Simulation summary

* CuBO2 (space group I-42d): r2SCAN+U magnetic moment per atom 0.00 μ_B/atom
* Ba₅O₃Se₂ (space group Immm): r2SCAN+rVV10 magnetic moment per atom 0.00 μ_B/atom